Simulation summary

According to TASK, Ge on Hf's site near the interface of monoclinic HfO2(001) on amorphous SiO2 (0.5 Å into the monoclinic HfO2 from interface 2, at a site bonded to 7 O) (remark: one site in one model; shallow levels aren't counted) has a stable charge state with the Fermi level at the VBM of monoclinic HfO2 of 2 e and a q_stable (E_F at CBM of m-HfO2) of -2 e.